Task: estimate the PET-OMat-S (machine-learned potential) result for the (101) La1 Pd4 Sn2 surface (I4/mcm) (5.8 Å slab).
Answer: surface energy 0.9 J/m²

Task: estimate the r2SCAN result for FePd2S2 (Ibam) (remark: doubtful: it includes the strain energy of another functional's geometry).
Answer: energy of formation -0.3 eV per atom

Q: What does HSE06 give for the (110) K1 Na1 O2 Zn1 surface (C2/c) (9.7 Å slab)?
A: The mean distance to the nearest neighbour is 2.154 Å, the distance between the film's outermost nuclei is 8.454 Å and the shortest distance between two atoms is 1.930 Å.

Task: estimate the PET-OMat-S (machine-learned potential) result for Co5 Ge4 Hf1 Pd1 (Amm2).
Answer: transverse speed of sound in a polycrystal 2.635 km/s and elastic Debye temperature 368.6 K

Q: What does HISS give for Mg1 Pb3 Se2 Te2 (R3m)?
A: The theoretical widest gap near the Fermi level is 1.069 eV and the theoretical gap between filled and empty levels is 1.069 eV.

Q: What does MACE-MPA-0 (machine-learned potential) give for Zn substituting for Al in TaIrCoAl (R3m) (1 in 8)?
A: The substitution energy is 0.6 eV.

Q: What does HSE06 give for the (100) La1 Zn4 surface (Cmcm) (6.2 Å slab) (remark: doubtful: it includes the strain energy of another functional's geometry)?
A: The surface energy is 1.1 J/m².

Q: What does HSE06 give for Cd1 O3 Sr2 (Immm)?
A: The volume is 16 Å³ per atom.

Task: estimate the vdW-DF-cx result for the point defect Zr_Sc in In1 Sc1 (P4/mmm) (on 1 of 16 sublattice sites) (remark: doubtful: it includes the strain energy of another functional's geometry).
Answer: substitution energy 0.3 eV

Q: What does LDA give for Ag1 Mo1 Zr6 (C2/m)?
A: The density of states within about 0.2 eV of the Fermi level is 1.065 states/eV per atom.

Task: estimate the PBEsol+DMFT result for the point defect Au_Zn in C1 Fe3 Zn1 (Pm-3m) (on 1 of 8 sublattice sites).
Answer: largest lasting moment of a d shell in the paramagnet 1.352 μB and largest instantaneous moment of a d shell 2.119 μB

Task: estimate the HSE06 result for the point defect V_Ga (q = 0) (9-fold site) in Ga4 Pt6 Sr1 (P-6m2) (33-atom host supercell).
Answer: density of states within about 0.4 eV of the Fermi level 0.226 states/eV per atom

Q: What does r²SCAN+D3(BJ) give for the point defect Pb_Sb in stibioclaudetite (SbAsO3) (on 1 of 8 sublattice sites)?
A: The net spin moment of the cell is 1 μB and the largest spin moment on one atom is 0.161 μB.

Task: estimate the GAM result for the (110) Ba1 In2 Y1 surface (P4/mmm) (5.5 Å slab) (remark: doubtful: it includes the strain energy of another functional's geometry).
Answer: surface energy 0.7 J/m²

Task: estimate the r2SCAN result for FeCo6Ni2 (C2/m).
Answer: volume 11 Å³ per atom

Task: estimate the r2SCAN result for Cs2CdF4 (I4/mmm).
Answer: volume 21 Å³ per atom

Task: estimate the HSE06 result for a neutral Hf-on-Zr antisite (site 1 of 2) in Hf3Zr2N5 (Cm) (30-atom cell, from the pure elements) (remark: doubtful: it includes the strain energy of another functional's geometry).
Answer: defect formation energy 0.0 eV

Task: estimate the SevenNet-0 (machine-learned potential) result for the (100) surface of Rb2MgHF3 (Immm) (8.1 Å film).
Answer: surface energy 0.3 J/m²

Q: What does r2SCAN give for the (001) Bi2 Ca1 Sn2 surface (Cmcm) (9.2 Å slab) (remark: doubtful: it includes the strain energy of another functional's geometry)?
A: The surface energy is 0.4 J/m².

Task: estimate the PBEsol result for the point defect P_Se (site 1 of 2) in C2 N1 Se3 Zr6 (C2/m) (on 1 of 9 sublattice sites).
Answer: substitution energy 0.2 eV

Task: estimate the r²SCAN+D3(BJ) result for P1 Sb13 Se14 Te7 (R3).
Answer: lattice constant a 10.83 Å and lattice constant c 29.66 Å

Task: estimate the PBEsol result for CaRuO3 (P6322).
Answer: lattice constant a 5.444 Å, lattice constant c 5.102 Å, density 4.797 g/cm³, mean distance to the nearest neighbour 2.062 Å and mean distance from Ca to its 6 nearest neighbours 2.351 Å

Q: What does rVV10 give for Bi8 Te3 (R-3m)?
A: The energy of formation is -0.1 eV per atom.

Q: What does PET-OMat-S (machine-learned potential) give for Be1 Ge2 Mg1 P4 (I-4)?
A: The elastic constant C44 is 53.56 GPa, the Poisson's ratio (Hill average) is 0.253, the longitudinal speed of sound in a polycrystal is 6.387 km/s, the transverse speed of sound in a polycrystal is 3.672 km/s and the elastic Debye temperature is 446.6 K.